FeF2 [C2/m]; PBE+U; magnetization M: 0.44 μB per atom [measured: FeF2 (amorphous): saturation moment per atom = 1.3 μB (film, approximate; saturated at high field, below 21 K, magnetization)]
Ti3O [Immm]; DFT (PBEsol); magnetization M: 0.00 μB per atom
HfTaIr4B4 [P1]; DFT (r2SCAN); magnetization M: 0.00 μB per atom
ilmenite SnMgO3; hybrid DFT (HSE06); magnetization M: 0.00 μB per atom
Li2HfO3 [C2/c]; DFT (r2SCAN); magnetization M: 0.00 μB per atom
Sc2AsS [P4/mmm]; DFT (r2SCAN); magnetization M: 0.00 μB per atom
Be2LaB2 [I4/mmm]; DFT (r2SCAN); magnetization M: 0.00 μB per atom
InTh [P213]; DFT (PBEsol); magnetization M: 0.00 μB per atom